Computed values

r²SCAN ΔSCF on r²SCAN+rVV10 geometries gives a surface Zn atom (bonded to 3 O, and to N of the adsorbate; 1.5 Å below the adsorbate-free surface's top heavy atom) beside intact adsorbed SiH3(NMe2) on clean amorphous InGaZnO4 (coverage 0.86 per nm²) (remark: its lab check passed, but had no case like this; one small patch, and a learned potential made the glass; at best metastable, as a reacted form is lower) a Zn 2p3/2 CLS relative to the substrate component of 0.16 eV, an initial-state contribution to the Zn 2p3/2 core-level shift relative to the substrate peak of 0.18 eV and a final-state relaxation term in BE(Zn 2p3/2) − BE(substrate Zn 2p3/2) of -0.02 eV.